We ran vdW-DF-cx on an orthorhombic AgCu6(010) slab in #71 (d_slab = 3.5 Å) (remark: doubtful) and found that its DOS near E_F (about ±0.2 eV) is 0.350 states/eV per atom.
We ran DFT-PBEsol on a monoclinic Y8Zn2In(110) slab in #12 (d_slab = 4.8 Å) and found that its DOS near E_F (about ±0.2 eV) is 1.460 states/eV per atom.
We ran r²SCAN+SOC on a tetragonal VPd3Cu2(110) slab in #123 (d_slab = 11.6 Å) and found that its DOS near E_F (about ±0.2 eV) is 0.782 states/eV per atom.
We ran DFT-PBEsol on the (100) surface of Nb6WPt in I4/mmm (9.2 Å film) and found that its DOS near E_F (about ±0.2 eV) is 1.002 states/eV per atom.
When an orthorhombic Fe5Ir(100) slab in #65 (d_slab = 6.1 Å) is calculated with DFT (LDA), the DOS near E_F (about ±0.2 eV) is 1.236 states/eV per atom, the spin polarization around the Fermi energy is -2.20 % and the maximum site-projected spin moment is 2.565 Bohr magnetons.
We ran DFT-HSE06 on a tetragonal NbMo4Cr(110) slab in #123 (d_slab = 8.8 Å) and found that its DOS near E_F (about ±0.2 eV) is 0.631 states/eV per atom.
When a tetragonal Au4Si(110) slab in #121 (d_slab = 8.0 Å) is calculated with DFT-PBEsol, the DOS near E_F (about ±0.2 eV) is 0.205 states/eV per atom.
When a tetragonal Ta2Nb2Mn(101) slab in #139 (d_slab = 12.4 Å) is calculated with HISS, the DOS near E_F (about ±0.2 eV) is 0.642 states/eV per atom.